First-principles data

## tetragonal Cs1 Na2 O4 V1 [I-42m]
SCAN+rVV10 results
remark: doubtful
harmonic mean of the directional hole effective masses: 2.039 m_0